compound; case; method; remark; result
a-Al2O3 slab with 7.2 surface OH per nm²; "reaction O-H* + MoCl5 → O-MoCl4* + HCl at a full inhibitor layer of octylphosphonic acid (bound by OctPO3H2 → OctPO3H2*; 4.5 per nm²), 1.11 nm² cell, gas at 10 Pa"; transition-state theory on r²SCAN+rVV10; "not checked against measurements; from a constrained structure, not a true saddle; one patch of a glass that a learned potential made; the final products' energy is unknown; the reference layer relaxed to a lower form; the slab has a lower form; with estimated vibrations"; "log10 of the net turnover frequency in s⁻¹ at 250 °C, neglecting competing reactions -45.6; log10 of the net turnover frequency in s⁻¹ at 400 °C, neglecting competing reactions -35.9; log10 of the net turnover frequency in s⁻¹ at 550 °C, neglecting competing reactions -29.8"
pristine TiN(100); "Mo(CO)6 adsorbed on a full inhibitor layer of 1-octanethiol (bound by OctSH → C8H17S* + ½ H2; 5.6 per nm²), 1.78 nm² cell, gas at 10 Pa"; transition-state theory on optB88-vdW//r²SCAN+rVV10; "not checked against measurements; with estimated vibrations"; log10 θ_mol,eq (fractional, non-reactive) at 250 °C -9.2
bare Ru(0001); "tricarbonyl(trimethylenemethane)ruthenium adsorbed on a full inhibitor layer of acetone (bound by acetone → C3H5O* + ½ H2; 4.4 per nm²), less one molecule per cell,, 1.57 nm² cell"; r²SCAN+rVV10; "not checked against measurements; it binds more strongly between the inhibitors"; molecular adsorption energy (negative if bound) -0.68 eV
a-HfO2 surface covered with fluorine at 6.7 atoms/nm²; reaction F* + Hf(NMe2)4 → NMe2* + HfF(NMe2)3 (Hf(NMe2)4 = tetrakis(dimethylamido)hafnium), 1.19 nm² cell, gas at 10 Pa; transition-state theory on rev-vdW-DF2//r²SCAN+rVV10; "this method missed its lab check on sticking probabilities; crowded by its periodic images; one patch of a glass that a learned potential made; the slab has a lower form"; "Arrhenius activation energy at 250 °C, relative to the adsorbed state 0.55 eV; decadic logarithm of the rate coefficient in s⁻¹ for reaction out of the adsorbed state at 250 °C 7.2; log10 kr (reverse reaction, kr in s⁻¹) at 250 °C 9.6; log10 of the forward rate per site in s⁻¹ at 250 °C, ignoring the reverse reaction 4.1"
clean Cu(111) surface; "tricarbonyl(trimethylenemethane)ruthenium adsorbed on a full inhibitor layer of (dimethylamino)dimethyl(octyl)silane (bound by SiMe2(nOct)(NMe2) → SiC12H28N* + ½ H2; 1.3 per nm²), less one molecule per cell,, 1.48 nm² cell"; transition-state theory on r²SCAN+rVV10; "not checked against measurements; with estimated vibrations"; "Arrhenius desorption activation energy of the intact molecule at 250 °C 1.25 eV; log10(A_des / s⁻¹) for molecular desorption at 250 °C 18.1; log10 of the rate constant for non-dissociative desorption in s⁻¹ at 150 °C 3.2; log10 of the rate constant for non-dissociative desorption in s⁻¹ at 250 °C 6.0; log10 of the rate constant for non-dissociative desorption in s⁻¹ at 350 °C 7.9"
bare Rh(111); "reaction C4H9S* → C4H8 + SH* at a full inhibitor layer of butanethiol (bound by BuSH → C4H9S* + ½ H2; 7.0 per nm²), 0.99 nm² cell"; transition-state theory on rev-vdW-DF2//r²SCAN+rVV10; "r2SCAN+rVV10 missed its lab check on layers' densities and losses; a higher saddle may lie on the way; a lower path may exist; its electronic state is in doubt; r2SCAN+rVV10's magnetism here may be an artefact; the loss may only thin the layer; with estimated vibrations"; "log10 of the net turnover frequency in s⁻¹ at 150 °C, neglecting competing reactions -13.5; log10 of the net turnover frequency in s⁻¹ at 250 °C, neglecting competing reactions -8.5; log10 of the net turnover frequency in s⁻¹ at 350 °C, neglecting competing reactions -5.1; log10 of the net turnover frequency in s⁻¹ at 450 °C, neglecting competing reactions -2.6"
pristine NiAl(110); reaction Hf(OtBu)4 → Hf(OtBu)3* + OtBu* (Hf(OtBu)4 = tetrakis(tert-butoxo)hafnium), 0.92 nm² cell; rev-vdW-DF2//r²SCAN+rVV10; not checked against measurements; reaction energy with the products still adsorbed, referenced to the separated reactants -0.44 eV
disordered RuO2 layer on Ru(0001), with 3.8 OH per nm² (a model of ruthenium's native oxide), carrying the product of O-H* + RuO4 → O-RuO3(OH)*; reaction RuO3(OH)* + H2 → (RuO3(OH)·H2)* (with its H-H bond parted), 1.57 nm² cell; optB88-vdW//r²SCAN+rVV10; "not checked against measurements; its electronic state is in doubt; one patch of a glass that a learned potential made; the reference surface relaxed to a lower form; the surface rearranged as it relaxed"; "surface reaction barrier starting from the adsorbed state 0.92 eV; transition-state energy relative to the separated reactants 0.93 eV; reaction energy with the products still adsorbed, referenced to the separated reactants -1.66 eV"
clean W(110) surface; "reaction [C6H6N]* + Si(OH)(OtBu)3 → OH* + [C6H6N]Si(OtBu)3* (Si(OH)(OtBu)3 = tris(tert-butoxy)(hydroxy)silane) at a full inhibitor layer of aniline (bound by aniline → C6H6N* + ½ H2; 2.7 per nm²), 1.48 nm² cell, gas at 10 Pa"; transition-state theory on rev-vdW-DF2//r²SCAN+rVV10; "not checked against measurements; an unconfirmed saddle; with estimated vibrations"; "Arrhenius activation energy at 250 °C, relative to the adsorbed state 1.51 eV; decadic logarithm of the rate coefficient in s⁻¹ for reaction out of the adsorbed state at 250 °C -3.0; log10 kr (reverse reaction, kr in s⁻¹) at 250 °C 1.4; log10 of the forward rate per site in s⁻¹ at 250 °C, ignoring the reverse reaction -10.5"
bare NiSi(010), in the setting Pnma, whose b is the shortest axis; (cyclopentadienyl)tris(dimethylamido)hafnium adsorbed, 1.13 nm² cell; r²SCAN+rVV10; the slab has a lower form; "Δμ per cell on adsorption (positive for positive end outward) 1.07 e Å; ΔΦ -1.71 eV; ΔZPE for adsorption 0.09 eV; ΔS_ads (harmonic, 250 °C, 1 bar) -272 J/(mol K)"
wurtzite-phase ZnO(0001) hydroxylated to a coverage of 5.6 bridge-bonded OH per nm²; "reaction O-H* + HfCl4 → O-HfCl3* + HCl at a full inhibitor layer of aniline (bound by aniline + OH* → C6H6N* + H2O; 4.9 per nm²), less one molecule per cell,, 1.44 nm² cell, gas at 10 Pa"; transition-state theory on HSE06-D3(BJ)//r²SCAN+rVV10; "not checked against measurements; from a constrained structure, not a true saddle; the polar slab has an unscreened field; the reference layer relaxed to a lower form; the true top may be higher; with estimated vibrations"; decadic logarithm of the rate coefficient in s⁻¹ for reaction out of the adsorbed state at 250 °C -1.6
a-SiO2 slab with 4.1 surface OH per nm²; "reaction O-H* + Ni(dmap)2 → O-Ni(dmap)* + Hdmap (Ni(dmap)2 = bis(1-dimethylamino-2-propoxo)nickel) at a full inhibitor layer of (dimethylamino)trimethylsilane (bound by SiMe3(NMe2) + H* → SiC3H9* + C2H7N; 2.8 per nm²), 1.45 nm² cell"; rev-vdW-DF2//r²SCAN+rVV10; "not checked against measurements; from a constrained structure, not a true saddle; its electronic state is in doubt; one patch of a glass that a learned potential made; the slab has a lower form"; "transition-state energy relative to the separated reactants 3.00 eV; ΔETS, inhibited minus uninhibited surface, each at its best site 4.31 eV"
clean Co(0001) surface; "HfCl4 adsorbed on a full inhibitor layer of butylphosphonic acid (bound by BuPO3H2 → PC4H10O3* + ½ H2; 5.4 per nm²), less one molecule per cell,, 1.47 nm² cell"; optB88-vdW//r²SCAN+rVV10; not checked against measurements; molecular adsorption energy (negative if bound) -0.73 eV
clean Ir(111) surface; reaction HfCp(NMe2)3 → Hf(NMe2)3* + C5H5* (HfCp(NMe2)3 = (cyclopentadienyl)tris(dimethylamido)hafnium), 1.02 nm² cell; RPBE//r²SCAN+rVV10; "r2SCAN+rVV10 missed its lab check on barriers; crowded by its periodic images"; transition-state energy relative to the separated reactants 1.73 eV
bare Mo(110); "MoO2Cl2 adsorbed on a full inhibitor layer of hexanethiol (bound by HexSH → C6H13S* + ½ H2; 5.9 per nm²), less one molecule per cell,, 1.54 nm² cell"; rev-vdW-DF2//r²SCAN+rVV10; "not checked against measurements; it binds more strongly between the inhibitors; the adsorbed precursor is ionized, so this holds only at about one per cell; the reference layer relaxed to a lower form"; molecular adsorption energy (negative if bound) -0.71 eV
wurtzite CoO(0001) with 5.7 bridging OH per nm² (a model of cobalt's native oxide); "reaction O-H* + Ru(EtCp)2 → O-Ru(EtCp)* + EtCpH (Ru(EtCp)2 = bis(ethylcyclopentadienyl)ruthenium) at a full inhibitor layer of (dimethylamino)trimethylsilane (bound by SiMe3(NMe2) + H* → SiC3H9* + C2H7N; 2.8 per nm²), less one molecule per cell,, 1.40 nm² cell, gas at 10 Pa"; transition-state theory on r²SCAN+rVV10; "not checked against measurements; with estimated vibrations"; "log10(ν / s⁻¹) of the reaction out of the adsorbed state at 250 °C 13.3; decadic logarithm of the rate coefficient in s⁻¹ for reaction out of the adsorbed state at 250 °C -11.4"